crystal	space group	case	functional	result
CuAlSnSe₄	I4̄	-	MACE-MPA-0 (machine-learned potential)	lowest optical phonon frequency at Γ (imaginary shown as negative) 67.78 1/cm
HgZnSn₂As₄	I4̄	-	r2SCAN meta-GGA	lowest optical phonon frequency at Γ (imaginary shown as negative) 39.90 1/cm
In₃Al₂P₂Sb₃	R3m	in the unit cell of In₃Al₂As₂Sb₃	SevenNet-0+D3(BJ) (machine-learned potential)	lowest optical phonon frequency at Γ (imaginary shown as negative) 21.01 1/cm
ZnGa2GeN4	I-42m	-	DFT (PBEsol)	lowest optical phonon frequency at Γ (imaginary shown as negative) 174.8 1/cm; lattice thermal conductivity (κxx + κyy + κzz)/3 at 300 K 84.67 W m-1 K-1; κL perpendicular to c at 300 K 83.56 W m-1 K-1; lattice thermal conductivity κL along c at 300 K 86.88 W m-1 K-1; Tr(κL)/3 at 300 K with zero isotopic mass variance 94.21 W m-1 K-1